Relaxed structures from a DFT study of an α-In2Se3-type monolayer of Al2O3

They can include metastable forms, forms that only their symmetry keeps from distorting, and reference structures, such as a clean host or a free molecule. Many lattices were held, and may come from another functional.

A free-standing sheet (2 Al and 3 O atoms), relaxed in r2SCAN+rVV10 with the lattice free:
5
Lattice="2.5253 -1.458 0 2.5253 1.458 0 0 0 19" pbc="T T F"
O 0 0 7.385
Al 1.684 0 7.995
O 1.684 0 9.685
Al 3.367 0 10.968
O 0 0 11.615

A free-standing sheet (2 Al and 3 O atoms), relaxed in r2SCAN+rVV10:
5
Lattice="2.5253 -1.458 0 2.5253 1.458 0 0 0 19" pbc="T T F"
O 0 0 7.391
Al 1.684 0 8.001
O 1.684 0 9.691
Al 3.367 0 10.974
O 2.525 -1.458 11.621

A free-standing sheet (2 Al and 3 O atoms), relaxed in r2SCAN+rVV10:
5
Lattice="2.5253 -1.458 0 2.5253 1.458 0 0 0 19" pbc="T T F"
O 2.02 0 7.382
Al 3.704 0 7.993
O 3.704 0 9.684
Al 2.02 0 10.97
O 0.337 0 11.617

A free-standing sheet (2 Al and 3 O atoms), relaxed in r2SCAN+rVV10 with the lattice free:
5
Lattice="2.4717 -1.427 0 2.4717 1.427 0 0 0 19" pbc="T T F"
O 3.955 0 7.472
Al 0.659 0 8.141
O 2.307 0 9.5
Al 3.955 0 10.859
O 0.659 0 11.528

A free-standing sheet (2 Al and 3 O atoms), relaxed in r2SCAN+rVV10 with the lattice free:
5
Lattice="2.404 -1.3879 0 2.479 1.5179 0 0 0 19" pbc="T T F"
O 3.991 0.25 7.47
Al 0.761 0.208 8.133
O 2.279 0.061 9.5
Al 3.796 -0.086 10.867
O 0.567 -0.129 11.53

A free-standing sheet (2 Al and 3 O atoms), relaxed in r2SCAN+rVV10 with the lattice free:
5
Lattice="2.5348 -1.4635 0 2.4777 1.3645 0 0 0 19" pbc="T T F"
O 3.94 -0.201 7.469
Al 0.578 -0.169 8.133
O 2.339 -0.046 9.5
Al 4.1 0.077 10.867
O 0.739 0.109 11.531

A free-standing sheet (2 Al and 3 O atoms), relaxed in r2SCAN+rVV10 with the lattice free:
5
Lattice="2.4206 -1.4635 0 2.4206 1.4635 0 0 0 19" pbc="T T F"
O 4.014 0 7.469
Al 0.825 0 8.133
O 2.259 0 9.5
Al 3.693 0 10.867
O 0.505 0 11.531

A free-standing sheet (2 Al and 3 O atoms), relaxed in r2SCAN+rVV10 with the lattice free:
5
Lattice="2.5246 -1.4576 0 2.5246 1.4576 0 0 0 19" pbc="T T F"
O 2.02 0 7.381
Al 3.703 0 7.993
O 3.703 0 9.684
Al 2.02 0 10.97
O 0.337 0 11.618

A free-standing sheet (2 Al and 3 O atoms), relaxed in r2SCAN+rVV10:
5
Lattice="2.5253 -1.458 0 2.5253 1.458 0 0 0 19" pbc="T T F"
O 4.04 0 7.5
Al 0.673 0 8.144
O 2.357 0 9.5
Al 4.041 0 10.856
O 0.674 0 11.5

A free-standing sheet (2 Al and 3 O atoms), relaxed in r2SCAN+rVV10 while held at one point of the path of reversal:
5
Lattice="2.5253 -1.458 0 2.5253 1.458 0 0 0 19" pbc="T T F"
O 4.04 0 7.505
Al 0.672 0.001 8.149
O 2.36 -0.002 9.505
Al 4.039 0.001 10.861
O 0.673 0 11.505

A free-standing sheet (2 Al and 3 O atoms), relaxed in r2SCAN with the lattice free:
5
Lattice="2.5288 -1.46 0 2.5288 1.46 0 0 0 19" pbc="T T F"
O 0 0 7.411
Al 1.686 0 8.02
O 1.686 0 9.71
Al 3.372 0 10.994
O 0 0 11.64

A free-standing sheet (2 Al and 3 O atoms), relaxed in r2SCAN:
5
Lattice="2.5288 -1.46 0 2.5288 1.46 0 0 0 19" pbc="T T F"
O 0 0 7.391
Al 1.686 0 8
O 1.686 0 9.69
Al 3.372 0 10.975
O 2.529 -1.46 11.621

A free-standing sheet (2 Al and 3 O atoms), relaxed in r2SCAN:
5
Lattice="2.5288 -1.46 0 2.5288 1.46 0 0 0 19" pbc="T T F"
O 2.023 0 7.382
Al 3.709 0 7.993
O 3.709 0 9.684
Al 2.023 0 10.971
O 0.337 0 11.617

A free-standing sheet (2 Al and 3 O atoms), relaxed in r2SCAN with the lattice free:
5
Lattice="2.4747 -1.4288 0 2.4747 1.4288 0 0 0 19" pbc="T T F"
O 3.96 0 7.472
Al 0.66 0 8.139
O 2.31 0 9.5
Al 3.96 0 10.861
O 0.66 0 11.528

A free-standing sheet (2 Al and 3 O atoms), relaxed in r2SCAN with the lattice free:
5
Lattice="2.4011 -1.3863 0 2.4833 1.5287 0 0 0 19" pbc="T T F"
O 4 0.274 7.469
Al 0.772 0.228 8.13
O 2.279 0.066 9.5
Al 3.787 -0.095 10.87
O 0.559 -0.141 11.531

A free-standing sheet (2 Al and 3 O atoms), relaxed in r2SCAN with the lattice free:
5
Lattice="2.5495 -1.472 0 2.483 1.3568 0 0 0 19" pbc="T T F"
O 3.942 -0.237 7.467
Al 0.565 -0.2 8.128
O 2.349 -0.054 9.5
Al 4.132 0.092 10.872
O 0.755 0.13 11.533

A free-standing sheet (2 Al and 3 O atoms), relaxed in r2SCAN with the lattice free:
5
Lattice="2.4168 -1.4719 0 2.4168 1.4719 0 0 0 19" pbc="T T F"
O 4.034 0 7.467
Al 0.856 0 8.128
O 2.256 0 9.5
Al 3.655 0 10.872
O 0.478 0 11.533

A free-standing sheet (2 Al and 3 O atoms), relaxed in r2SCAN with the lattice free:
5
Lattice="2.528 -1.4596 0 2.528 1.4596 0 0 0 19" pbc="T T F"
O 2.022 0 7.382
Al 3.708 0 7.993
O 3.708 0 9.683
Al 2.022 0 10.971
O 0.337 0 11.617

A free-standing sheet (2 Al and 3 O atoms), relaxed in r2SCAN:
5
Lattice="2.5288 -1.46 0 2.5288 1.46 0 0 0 19" pbc="T T F"
O 4.046 0 7.5
Al 0.674 0 8.142
O 2.36 0 9.5
Al 4.046 0 10.858
O 0.674 0 11.5

A free-standing sheet (2 Al and 3 O atoms), relaxed in r2SCAN while held at one point of the path of reversal:
5
Lattice="2.5288 -1.46 0 2.5288 1.46 0 0 0 19" pbc="T T F"
O 4.046 0.001 7.505
Al 0.673 0.001 8.147
O 2.364 -0.003 9.505
Al 4.045 0.001 10.863
O 0.674 0 11.506

A free-standing sheet (2 Al and 3 O atoms), relaxed in PBEsol with the lattice free:
5
Lattice="2.5349 -1.4635 0 2.5349 1.4635 0 0 0 19" pbc="T T F"
O 0 0 7.393
Al 1.69 0 8.017
O 1.69 0 9.717
Al 3.38 0 10.995
O 0 0 11.653

A free-standing sheet (2 Al and 3 O atoms), relaxed in PBEsol:
5
Lattice="2.5349 -1.4635 0 2.5349 1.4635 0 0 0 19" pbc="T T F"
O 0 0 7.376
Al 1.69 0 8
O 1.69 0 9.7
Al 3.38 0 10.978
O 2.535 -1.463 11.636

A free-standing sheet (2 Al and 3 O atoms), relaxed in PBEsol:
5
Lattice="2.5349 -1.4635 0 2.5349 1.4635 0 0 0 19" pbc="T T F"
O 2.028 0 7.367
Al 3.718 0 7.992
O 3.718 0 9.693
Al 2.028 0 10.975
O 0.338 0 11.632

A free-standing sheet (2 Al and 3 O atoms), relaxed in PBEsol with the lattice free:
5
Lattice="2.4822 -1.4331 0 2.4822 1.4331 0 0 0 19" pbc="T T F"
O 3.972 0 7.46
Al 0.662 0 8.139
O 2.317 0 9.5
Al 3.972 0 10.861
O 0.662 0 11.54

A free-standing sheet (2 Al and 3 O atoms), relaxed in PBEsol with the lattice free:
5
Lattice="2.4489 -1.4139 0 2.4839 1.4745 0 0 0 19" pbc="T T F"
O 3.986 0.117 7.459
Al 0.709 0.097 8.137
O 2.302 0.028 9.5
Al 3.895 -0.041 10.863
O 0.618 -0.06 11.541

A free-standing sheet (2 Al and 3 O atoms), relaxed in PBEsol with the lattice free:
5
Lattice="2.5009 -1.4439 0 2.4828 1.4125 0 0 0 19" pbc="T T F"
O 3.966 -0.062 7.46
Al 0.637 -0.051 8.138
O 2.326 -0.015 9.5
Al 4.014 0.022 10.862
O 0.686 0.032 11.54

A free-standing sheet (2 Al and 3 O atoms), relaxed in PBEsol with the lattice free:
5
Lattice="2.4619 -1.4456 0 2.4619 1.4456 0 0 0 19" pbc="T T F"
O 3.988 0 7.459
Al 0.72 0 8.138
O 2.298 0 9.5
Al 3.876 0 10.862
O 0.607 0 11.541

A free-standing sheet (2 Al and 3 O atoms), relaxed in PBEsol with the lattice free:
5
Lattice="2.534 -1.463 0 2.534 1.463 0 0 0 19" pbc="T T F"
O 2.027 0 7.366
Al 3.716 0 7.992
O 3.716 0 9.693
Al 2.027 0 10.975
O 0.338 0 11.633

A free-standing sheet (2 Al and 3 O atoms), relaxed in PBEsol:
5
Lattice="2.5349 -1.4635 0 2.5349 1.4635 0 0 0 19" pbc="T T F"
O 4.056 0.001 7.489
Al 0.676 0.001 8.143
O 2.367 -0.001 9.5
Al 4.055 0 10.857
O 0.675 0 11.511

A free-standing sheet (2 Al and 3 O atoms), relaxed in PBEsol while held at one point of the path of reversal:
5
Lattice="2.5349 -1.4635 0 2.5349 1.4635 0 0 0 19" pbc="T T F"
O 4.055 0 7.495
Al 0.675 0.001 8.148
O 2.368 -0.002 9.505
Al 4.055 0.001 10.862
O 0.676 0.001 11.515

A free-standing sheet (2 Al and 3 O atoms), relaxed in LDA with the lattice free:
5
Lattice="2.517 -1.4532 0 2.517 1.4532 0 0 0 19" pbc="T T F"
O 0 0 7.415
Al 1.678 0 8.028
O 1.678 0 9.717
Al 3.356 0 10.984
O 0 0 11.631

A free-standing sheet (2 Al and 3 O atoms), relaxed in LDA:
5
Lattice="2.517 -1.4532 0 2.517 1.4532 0 0 0 19" pbc="T T F"
O 0 0 7.398
Al 1.678 0 8.01
O 1.678 0 9.7
Al 3.356 0 10.967
O 2.517 -1.453 11.614

A free-standing sheet (2 Al and 3 O atoms), relaxed in LDA:
5
Lattice="2.517 -1.4532 0 2.517 1.4532 0 0 0 19" pbc="T T F"
O 2.014 0 7.389
Al 3.692 0 8.003
O 3.692 0 9.693
Al 2.014 0 10.964
O 0.336 0 11.611

A free-standing sheet (2 Al and 3 O atoms), relaxed in LDA with the lattice free:
5
Lattice="2.434 -1.4053 0 2.4662 1.4611 0 0 0 19" pbc="T T F"
O 3.956 0.106 7.481
Al 0.7 0.088 8.149
O 2.287 0.026 9.5
Al 3.874 -0.036 10.851
O 0.618 -0.054 11.519

A free-standing sheet (2 Al and 3 O atoms), relaxed in LDA with the lattice free:
5
Lattice="2.4798 -1.4317 0 2.4651 1.4064 0 0 0 19" pbc="T T F"
O 3.939 -0.049 7.482
Al 0.638 -0.04 8.151
O 2.308 -0.012 9.5
Al 3.977 0.017 10.849
O 0.676 0.025 11.518

A free-standing sheet (2 Al and 3 O atoms), relaxed in LDA with the lattice free:
5
Lattice="2.4464 -1.4344 0 2.4464 1.4344 0 0 0 19" pbc="T T F"
O 3.957 0 7.482
Al 0.709 0 8.15
O 2.283 0 9.5
Al 3.858 0 10.85
O 0.609 0 11.518

A free-standing sheet (2 Al and 3 O atoms), relaxed in LDA with the lattice free:
5
Lattice="2.5159 -1.4526 0 2.5159 1.4526 0 0 0 19" pbc="T T F"
O 2.013 0 7.388
Al 3.69 0 8.003
O 3.69 0 9.693
Al 2.013 0 10.964
O 0.335 0 11.611

A free-standing sheet (2 Al and 3 O atoms), relaxed in LDA:
5
Lattice="2.517 -1.4532 0 2.517 1.4532 0 0 0 19" pbc="T T F"
O 4.027 0 7.512
Al 0.671 0 8.155
O 2.35 0 9.5
Al 4.027 0 10.845
O 0.671 0 11.488

A free-standing sheet (2 Al and 3 O atoms), relaxed in LDA while held at one point of the path of reversal:
5
Lattice="2.517 -1.4532 0 2.517 1.4532 0 0 0 19" pbc="T T F"
O 4.027 0 7.517
Al 0.67 0 8.161
O 2.351 -0.001 9.505
Al 4.027 0.001 10.85
O 0.671 0 11.493

A free-standing sheet (6 Al and 9 O atoms), loosely relaxed in r2SCAN+rVV10:
15
Lattice="7.5759 -4.374 0 2.5253 1.458 0 0 0 19" pbc="T T F"
O 5.705 -0.95 6.831
O 3.162 0.538 7.017
Al 4.792 -2.286 7.504
Al 2.324 -0.927 7.626
O 8.182 -2.325 7.721
Al 7.476 -4.018 8.223
O 4.18 -1.224 8.866
O 1.701 0.153 8.984
O 7.154 -3.459 10.076
Al 4.069 -1.032 10.605
Al 1.434 0.617 10.707
O 5.774 -1.068 11.212
O 3.244 0.397 11.211
Al 6.652 -2.589 11.524
O 8.262 -2.462 12.147

A free-standing sheet (6 Al and 9 O atoms), loosely relaxed in r2SCAN+rVV10:
15
Lattice="7.5759 -4.374 0 2.5253 1.458 0 0 0 19" pbc="T T F"
O 9.248 -2.978 7.413
O 6.495 -1.603 7.532
O 4.217 -0.014 7.539
Al 5.69 -3.131 8.042
Al 3.365 -1.46 8.149
Al 0.8 -0.024 8.186
O 7.752 -2.894 9.425
O 2.504 0.126 9.504
O 4.531 -1.601 9.595
Al 9.097 -2.97 10.807
Al 6.647 -1.371 10.948
Al 3.858 -0.117 10.91
O 5.844 -2.881 11.456
O 0.663 -0.012 11.517
O 3.013 -1.551 11.59
